fluorine-terminated (101) surface of α-cristobalite SiO2 with 4.9 F atoms/nm² | HSE06 ΔSCF on r²SCAN+rVV10 geometries (remark: its lab check passed, but had no case like this) | core-level Si 2p3/2 binding energy (interior line, about 4 Å deep, from the vacuum level, calibrated to one measured line): 109.84 eV | core-level O 1s binding energy (interior line, about 4 Å deep, from the vacuum level, calibrated to one measured line): 538.97 eV
Si(100)-(2×1), with one H on each dimer atom, surface Si atom (bonded to 3 Si, and to Al of the adsorbate; level with the adsorbate-free surface's top heavy atom) beside the adsorbed product of the step Si-H* + AlMe3 → Si-AlMe2* + CH4, coverage 0.85 per nm² | r²SCAN ΔSCF on r²SCAN+rVV10 geometries (remark: its lab check passed, but had no case like this; the product may have lower forms) | core-level Si 2p3/2 binding energy (from the vacuum level of the adsorbate-free surface, calibrated to one measured line): 103.64 eV | core-level Si 2p3/2 binding-energy shift (relative to the substrate's own line): -0.21 eV | initial-state part of the Si 2p3/2 shift (relative to the substrate's own line): -0.31 eV | final-state (screening) part of the Si 2p3/2 shift (relative to the substrate's own line): 0.10 eV
adsorbate-free CoSi2(111) cut to expose an intact Si-Co-Si sandwich layer, surface Si atom (bonded to H, 3 Co and 3 Si; 0.1 Å below the adsorbate-free surface's top heavy atom) beside reacted SiH2(NHtBu)2 (split into C8H21N2Si (on Co and Si) and H (on Co and Si)), coverage 0.91 per nm² | PBEsol ΔSCF on r²SCAN+rVV10 geometries (remark: its lab check passed, but had no case like this; other products may be lower) | core-level Si 2p3/2 binding energy (from the Fermi level, calibrated to one measured line): 99.30 eV | core-level Si 2p3/2 binding-energy shift (relative to the substrate's own line): -0.28 eV
β-Si3N4(0001) with 6.0 Si-H and 6.0 NH per nm², surface Si atom (bonded to H and 3 N; 0.1 Å below the surface's top heavy atom; one of 9 alike) | PBEsol ΔSCF on r²SCAN+rVV10 geometries (remark: its lab check passed, but had no case like this) | core-level Si 2p3/2 binding energy (from the vacuum level, calibrated to one measured line): 105.45 eV | core-level Si 2p3/2 binding-energy shift (relative to the substrate's own line): -0.05 eV
clean NiSi(010) (Pnma setting, b the shortest axis), surface Si atom (bonded to H, 4 Ni and Si; 0.1 Å above the adsorbate-free surface's top heavy atom) beside reacted SiH3 (split into SiH2 (on Ni and Si) and H (on Si)), coverage 0.89 per nm² | r²SCAN ΔSCF on r²SCAN+rVV10 geometries (remark: its lab check passed, but had no case like this; the thin slab distorts; the surface is metastable, as it has a lower form; other products may be lower) | core-level Si 2p3/2 binding energy (from the Fermi level, calibrated to one measured line): 99.09 eV | core-level Si 2p3/2 binding-energy shift (relative to the substrate's own line): -0.47 eV | initial-state part of the Si 2p3/2 shift (relative to the substrate's own line): -0.58 eV | final-state (screening) part of the Si 2p3/2 shift (relative to the substrate's own line): 0.11 eV
Ir(111), with a quarter layer of O in fcc hollows (2×2), Si atom (bonded to 2 N and 2 C) of intact adsorbed SiMe2(NMe2)2, coverage 0.98 per nm² | RPBE ΔSCF on r²SCAN+rVV10 geometries (remark: its lab check passed, but had no case like this; the hole is probably overscreened in this small cell) | core-level Si 2p3/2 binding energy (from the Fermi level, calibrated to one measured line): 100.97 eV
clean C54 TiSi2(001) surface, Si atom (in SiH3; bonded to 3 H, and to 2 Si and 2 Ti of the surface) of reacted Si2H6 (split into 2 × SiH3 (on Si and Ti)), coverage 0.64 per nm² | RPBE ΔSCF on r²SCAN+rVV10 geometries (remark: its lab check passed, but had no case like this; the thin slab distorts; the surface is metastable, as it has a lower form; other products may be lower) | core-level Si 2p3/2 binding energy (from the Fermi level, calibrated to one measured line): 100.18 eV | core-level Si 2p3/2 binding-energy shift (relative to the substrate's own line): 1.10 eV
bare anatase TiO2(101), Si atom (in C3H9Si; bonded to 3 C, and to O of the surface) of reacted SiMe3Cl (split into C3H9Si (on O) and Cl (on Ti)), coverage 0.86 per nm² | HSE06 ΔSCF on r²SCAN+rVV10 geometries (remark: its lab check passed, but had no case like this; other products may be lower) | core-level Si 2p3/2 binding energy (from the vacuum level of the adsorbate-free surface, calibrated to one measured line): 106.35 eV